Computed values

## CrMoO₄ [P4̄2₁m, #113]
r2SCAN results
E_form: -2.23 eV per atom

## KCrF3 [P4/mmm]
r2SCAN+U results
E_form: -2.84 eV per atom